Q: What does GGA-PBEsol give for ScTaAl4 (space group F-43m)?
A: The formation enthalpy is -0.3 eV per atom.

Task: estimate the DFT-LDA result for Hf2ZrSnSe8 (space group P3m1).
Answer: calculated minimum direct energy gap 0.915 eV

Q: What does PBEsol+U give for Rb2MnCl4Br2 (space group I4/mmm)?
A: The volume per atom is 28 Å³/atom.

Q: What does DFT-LDA give for ZrTiAg (space group I4mm)?
A: The density of states N(E) averaged over approximately EF ± 0.2 eV is 0.769 states/eV per atom and the average electron speed at the Fermi level is 3.086 10⁵ m/s.

Q: What does HSE give for BaSnF6 (barium hexafluorostannate) (space group Fm-3m) (+0.8% biaxial strain parallel to (001))?
A: The calculated minimum direct energy gap is 8.095 eV, the energy difference ΔE with respect to the unstrained lattice is 1.033 meV per atom and the average in-plane normal stress (+ tensile, − compressive) is 0.847 GPa.

Q: What does GGA-PBEsol give for ZrSc2Pt3Pd3In3 (space group Imm2) (+1% biaxial strain parallel to (100))?
A: The lowest ω_opt(Γ) (< 0 if imaginary) is 25.71 cm⁻¹.

Task: estimate the GGA-PBEsol result for Al3N2As (space group I-4m2).
Answer: volume per atom 14 Å³/atom

Task: estimate the SevenNet-0 (machine-learned potential) result for RbVSe2 (space group I-4m2).
Answer: lowest ω_opt(Γ) (< 0 if imaginary) 49.49 cm⁻¹

Q: What does mBEEF give for Mg3Y2Hf (space group P4/mmm)?
A: The formation enthalpy is 0.0 eV per atom.

Task: estimate the r²SCAN result for YRuO3 (space group Pnma).
Answer: formation enthalpy -2.4 eV per atom

As measured, CuS (P63/mmc) has a density of 4.6 g/cm³ (288 to 298 K).
Q: What does r²SCAN give for CuS (space group P63mc)?
A: The volumetric mass density is 4.602 g/cc, the mean distance to the closest neighbouring atom is 2.235 Å, the lattice constant a is 3.632 Å, the cell parameter along the c axis is 24.16 Å and the mean bond length between the Cu site and its 4 nearest neighbours is 2.238 Å.

Q: What does GGA-PBEsol give for Mg4Mn4Si3Ge (space group I4mm) (remark: not the ground state; without LO-TO splitting)?
A: The ω_max(Γ) is 377 cm⁻¹.

Q: What does r²SCAN give for BaScCu2Ge2 (space group P-3m1)?
A: The basal-plane ρe-ph at 300 K is 25.40 uOhm cm, the ρph(300 K) along c is 59.66 uOhm cm, the electron-phonon coupling strength λ is 0.292 and the mean free path of electrons at 300 K is 10.07 nm.

Task: estimate the r²SCAN result for YScV2O8 (space group I-4).
Answer: lattice constant a 4.941 Å, cell parameter along the c axis 10.91 Å, volumetric mass density 4.533 g/cc and mean distance to the closest neighbouring atom 1.816 Å

Q: What does r²SCAN give for Y4Sn2N (space group I4/mmm)?
A: The volume per atom is 25 Å³/atom.

Task: estimate the r²SCAN result for Mg4ZnS2TeSe2 (space group Cm).
Answer: directionally averaged hole effective mass (harmonic mean) 0.592 m_e, maximum zone-centre vibrational frequency of the computational cell 366.4 cm⁻¹ and ΔH_mix relative to Mg4ZnS2Se3 (Imm2) and Mg4ZnS2Te3 (Imm2) 14.27 meV per atom